Simulation summary

* CoTi (Pm-3m), (110) facet, 6.2 Å film: DFT (PBE) (remark: doubtful: it includes the strain energy of another functional's geometry) surface energy 1.71 J/m2
* AlSb (F-43m), (110) surface, 8.8 Å film: DFT-LDA surface energy 0.72 J/m2
* In (I4/mmm), (001) surface, 20.2 Å film: DFT (PBEsol) surface energy 0.49 J/m2; vs measured: In (I4/mmm): mean surface energy = 0.6 J/m²
* NbTiO4 (Cmmm), (010) surface, 3.4 Å film: DFT (PBE) surface energy 0.93 J/m2
* monoclinic indium digermanate, (110) facet, 16.0 Å film: optB86b-vdW (remark: doubtful: it includes the strain energy of another functional's geometry) surface energy 1.07 J/m2
* In4P2AsSb (Cm), (010) facet, 8.7 Å film: DFT (PBE) surface energy 0.43 J/m2
* LaPd2Sb2 (P4/nmm), (100) facet, 7.0 Å film: PET-OMAD-S (machine-learned potential) surface energy 0.76 J/m2
* HfVN2 (P-6m2), (11-20) facet, 5.9 Å film: DFT (PBE) (remark: doubtful: it includes the strain energy of another functional's geometry) surface energy 2.10 J/m2
* tetragonal tungsten silicide, (001) facet, 15.6 Å film: DFT (PBE) (remark: doubtful: it includes the strain energy of another functional's geometry) surface energy 2.53 J/m2
* AlB2P3 (P3m1), (11-20) surface, 3.4 Å film: RPBE (remark: doubtful: it includes the strain energy of another functional's geometry) surface energy 0.60 J/m2
* Li2CuGe (F-43m), (110) surface, 8.5 Å film: DFT (PBE) surface energy 0.88 J/m2
* BeCd4Se2Te3 (Cm), (010) surface, 4.3 Å film: DFT (PBEsol) surface energy 0.26 J/m2
* NbSiC2 (R3m), (11-20) surface, 9.6 Å film: optB88-vdW (remark: doubtful: it includes the strain energy of another functional's geometry) surface energy 1.89 J/m2
* ordered Ta0.5Nb0.5N (P-3m1), (10-10) facet, 7.5 Å film: MACE-MPA-0 (machine-learned potential) surface energy 2.03 J/m2
* TiAu2 (I4/mmm), (001) surface, 12.7 Å film: DFT (PBEsol) surface energy 1.96 J/m2
* Al4P3As (R3m), (11-20) surface, 9.8 Å film: DFT (PBE) surface energy 0.83 J/m2
* NiFe (Pmmn), (100) facet, 3.8 Å film: r2SCAN meta-GGA (remark: doubtful: it includes the strain energy of another functional's geometry) surface energy 2.38 J/m2
* HfWO4 (Pmn21), (100) facet, 4.5 Å film: r2SCAN meta-GGA (remark: doubtful: it includes the strain energy of another functional's geometry) surface energy 1.84 J/m2
* CdZnSeTe (R3m), (11-20) facet, 10.9 Å film: r2SCAN meta-GGA (remark: doubtful: it includes the strain energy of another functional's geometry) surface energy 0.34 J/m2
* SrBr2 (strontium dibromide) (Pnma), (100) facet, 5.8 Å film: DFT (PBE) surface energy 0.09 J/m2
* HfSiO4 (hafnium orthosilicate) (Cmmm), (010) facet, 9.8 Å film: rSCAN (remark: doubtful: it includes the strain energy of another functional's geometry) surface energy 1.67 J/m2
* Ni3In2Bi2 (C2/m), (001) surface, 15.6 Å film: DFT (PBE) surface energy 0.68 J/m2
* HfMoN2 (P-6m2), (11-20) facet, 8.9 Å film: MACE-MPA-0 (machine-learned potential) surface energy 1.12 J/m2
* orthorhombic sodium fluoborate, (001) facet, 6.9 Å film: DFT (PBEsol) surface energy 0.12 J/m2